* tetragonal YCo2Zn4 [I4/mmm]: r2SCAN meta-GGA average net Bader charge per Y atom 1.63 e, average net Bader charge per Co atom -0.16 e, average net Bader charge per Zn atom -0.33 e
* monoclinic lead pyroarsenate (Pb2As2O7) [C2/m]: r2SCAN shifted to the HSE06 gap long-wavelength index of refraction 1.94, ε_inf 3.77, refractive index at 589 nm 1.99, optical anisotropy Δn in the long-wavelength limit 0.058, refractive-index anisotropy at 589 nm 0.072, Vd 24 [measured: Pb2As2O7 (P-1): refractive index 2.03 (at 589 nm)]
* rhombohedral platinum disulphide (PtS2) [R-3m]: r2SCAN+rVV10 modulus of rigidity (G) 28.6 GPa, Young's modulus 71.7 GPa, transverse contraction ratio 0.26, density ρ 7.45 g cm⁻³, bulk modulus 28.2 GPa, universal elastic anisotropy (AU) 6.2 [measured: PtS2 (hexagonal, P-3m1): density 7.66 g/cm³ (powder)]
* orthorhombic CaPt5Ge2 [Immm]: r2SCAN meta-GGA density of states at the Fermi level 0.31 per eV per atom
* monoclinic Ti3Se4 [C2/m]: HSE06 hybrid DFT average electron effective mass 0.93 m₀
* orthorhombic CaLa3Ru [Pmmm]: r2SCAN meta-GGA average net Bader charge per Ca atom 0.51 e, average net Bader charge per La atom 0.49 e, average net Bader charge per Ru atom -1.99 e
* BaNi2Rh [Pmmn]: r2SCAN meta-GGA interband ε2 at 3 eV 13, interband ε2 at 5 eV 4.9
* trigonal CdHfTeO6 [P-31c]: r2SCAN meta-GGA ΔEf -2.02 eV per atom
* tetragonal Ti4TaC4 [I4/m]: r2SCAN meta-GGA density of states at the Fermi level 0.43 per eV per atom
* tetragonal Tl2WOF5 [I4mm]: r2SCAN+U+rVV10 hole eff. mass (ab plane) 11 m₀
* alpha-PdBi2 [C2/m]: r2SCAN meta-GGA ħω_p (intraband, unscreened) 4.82 eV, lowest principal unscreened plasma frequency 4.13 eV, lowest plasmon energy 15.27 eV, plasmonic quality factor −ε1/ε2 at 633 nm 0.29, fraction of incident sunlight absorbed by an opaque specimen 33 %, visible light transmission (VLT) through a 10 nm film 16 %
* tetragonal SrPt2Ga2 [P4/nmm]: r2SCAN meta-GGA calculated band gap including spin-orbit coupling 0.00 eV
* tetragonal Na2UF8 [I4/mmm]: r2SCAN meta-GGA U 6d electron count per atom (filled states) 1.3, centroid of the occupied U 6d PDOS (E_VBM = 0) -3.12 eV, U 5f electron count per atom (filled states) 2.2, centroid of the occupied U 5f PDOS (E_VBM = 0) -1.94 eV, F 2p electron count per atom (filled states) 5.4, centroid of the occupied F 2p PDOS (E_VBM = 0) -1.63 eV
* tetragonal Zr2FeCu [P4/mmm]: r2SCAN meta-GGA CIELAB lightness L* 77, CIE a* 1, b* (CIELAB color) 1, C* (CIELAB color) 2
* tetragonal Mn3Pt [I4/mmm]: r2SCAN meta-GGA total magnetic moment per atom 0.00 Bohr magnetons per atom
* hexagonal ZrTiSbP [P63mc]: r2SCAN meta-GGA Sb 5p electron count per atom (filled states) 3.6, occupied Sb 5p band center relative to the Fermi level -2.93 eV, P 3p electron count per atom (filled states) 3.8, occupied P 3p band center relative to the Fermi level -4.03 eV
* hexagonal SrHf3As4 [P63/mmc]: r2SCAN meta-GGA average net Bader charge per Sr atom 1.37 e, average net Bader charge per Hf atom 1.78 e, average net Bader charge per As atom -1.68 e
* tetragonal Ag4Zn3 [I4/mmm]: r2SCAN meta-GGA C11 152 GPa, C12 69.0 GPa, C13 97.0 GPa, C33 109 GPa, C44 51.5 GPa, C66 26.9 GPa
* monoclinic HfPdAg [C2/m]: r2SCAN meta-GGA electronic density of states N(EF) with SO coupling 0.33 per eV per atom
* BeGeN2 [I-42d]: r2SCAN shifted to the HSE06 gap direct absorption onset at α = 1 μm⁻¹ 4.76 eV, calculated excess of the optical onset over the energy gap 0.30 eV, direct absorption onset at α = 10 μm⁻¹ 5.49 eV, direct-transition absorption coefficient α(589 nm) 0.00 per μm, limiting efficiency of a 0.5-micrometre-thick solar cell based on the direct absorption spectrum 0.0 %
* monoclinic HgBeS2 [Cm]: r2SCAN shifted to the HSE06 gap index of refraction for 589 nm light polarized perpendicular to the bc-plane 2.67, real part of the refractive index for E ∥ b at 589 nm 2.81, refractive index along the c axis at 589 nm 2.87
* Hf2SnN [R3m]: r2SCAN meta-GGA absorption cross section per unit volume of a small sphere in water from 400 to 700 nm 15 μm²/μm³, absorption cross section per unit volume of a small sphere in water from 700 to 1350 nm 5.7 μm²/μm³
* tetragonal MoPdPt6 [P4/mmm]: r2SCAN meta-GGA real part of the dielectric function at 633 nm -21, absorptive part ε2 of the complex permittivity for 633 nm light 36
* tetragonal ScNiRu2C [P4/mmm]: r2SCAN meta-GGA total magnetic moment per atom 0.21 Bohr magnetons per atom
* rhombohedral CaMn3Br8 [R-3m]: HSE06 hybrid DFT largest absolute integrated magnetization in any Mn atomic sphere 4.58 μ_B
* C28H24N2O4S4 [P-1]: r2SCAN+rVV10 DOS effective mass md* of the conduction band 3.1 m₀, 300 K effective density of conduction-band states NC 1.4e+20 cm⁻³, energy separation to the next conduction band 0.10 eV, hole effective mass mh* 15 m₀, density of states effective mass of holes 10 m₀, valence band effective density of states Nv at 300 K 8.3e+20 cm⁻³
* monoclinic C16H12O5Zn [P2/c]: r2SCAN+rVV10 distance between the nearest hydrogen and oxygen atoms 0.99 angstrom, distance between the nearest hydrogen and carbon atoms 1.08 angstrom, distance between the nearest carbon and oxygen atoms 1.27 angstrom, minimum C–C interatomic distance 1.35 angstrom, distance between the nearest zinc and oxygen atoms 1.95 angstrom
* rhombohedral Sc4AgAu3 [R-3m]: r2SCAN meta-GGA modulus of rigidity (G) 39.8 GPa, Young's modulus 106 GPa, transverse contraction ratio 0.34, density ρ 9.35 g cm⁻³, bulk modulus 108 GPa, universal elastic anisotropy (AU) 0.41
* Sr2In3Ga [Cm]: r2SCAN meta-GGA C46 1.6 GPa
* rhombohedral GaCr3TiSe8 [R3m]: r2SCAN meta-GGA dE_g/dP -9.4 meV/GPa, calculated derivative of the band gap with respect to ln V 0.53 eV, calculated rate of change of the minimum vertical gap with the natural logarithm of volume 0.53 eV, volume dependence of the magnetic moment, ∂ln m/∂ln V 0.35, bulk modulus 57.1 GPa
* monoclinic lanthanum orthotantalate [P21/c]: r2SCAN meta-GGA hole effective mass at 20° from the normal to the ab plane 3.0 m₀, hole effective mass along b 3.4 m₀, hole band mass in a direction inclined at 20° to [100] 4.4 m₀
* orthorhombic CsTl2AgCl4 [Cmcm]: r2SCAN+rVV10 ΔEf -1.33 eV per atom